DFT results

Q: What does r²SCAN give for La2YPt4Ge3 in P-4m2?
A: The heat of formation is -1.06 eV/atom.